Simulation summary

Formula & Symmetry & System & Theory & Remark & Result \\
\hline
Mn2OS & P-6m2 & under 10 GPa pressure & r2SCAN & - & net spin moment 1.50 μB/atom \\
PbHg2SeTe2 & Imm2 & - & PET-OMAD-S (machine-learned potential) & without LO-TO splitting & maximum zone-center phonon frequency (no LO-TO splitting) 140 cm^-1 \\